Simulation summary

[HSE06] wurtzite GaN (P63mc), P on N's site next to interstitial Be (remark: the host may rearrange around P_N–Be_i(0)): pairing energy (Fermi level at the conduction band minimum, energy released on pairing) = 0.32 eV, pairing energy (neutral pair from neutral constituents, energy released on pairing) = 0.32 eV
[PBE0] monoclinic HfO2 (P21/c), Ba on Hf's site next to Si on Hf's site (remark: the host may rearrange around Ba_Hf–Si_Hf(0)): (0/2−) transition level above the valence band = 2.29 eV
[r²SCAN] rhombohedral Al4AuCaGe2 (R-3m, no. 166), (0001)-oriented surface, a half layer of Ca termination above Ge: direction-averaged surface stress (tensile positive) = 0.1 N/m
[r2SCAN with HSE06 band edges] rhombohedral ordered In1.5Al0.5O3 (R-3, no. 148), H in an interstitial position, at the chemical potential limit most favorable to the defect: defect formation energy with EF halfway between the VBM and CBM = 0.08 eV